| Formula | Case | Functional | Remark | Result |
|---|---|---|---|---|
| amorphous ternary oxide containing gallium and zinc in a mole ratio of 5 to 1 | Ga atom (bonded to 4 O at 1.80 to 1.89 Å), pristine, quenched model 3 | r2SCAN | such values missed their lab check; a learned potential made the glass | C_Q (e²qQ/h) of ⁷¹Ga -11.0 MHz; EFG asymmetry parameter η 0.21 |
| amorphous ternary oxide containing indium and gallium in a mole ratio of 1 to 5 | Ga atom (bonded to 6 O; 3.74 Å from the defect) at interstitial H (charge -1; as H on metal; nearest metals Ga at 1.7 Å, In at 1.8 Å, Ga at 2.3 Å, In at 2.8 Å and Ga at 3.6 Å) | LAK on r²SCAN geometries | such values missed their lab check; a learned potential made the glass; usually not the lowest form at this charge | C_Q (e²qQ/h) of ⁷¹Ga 8.2 MHz |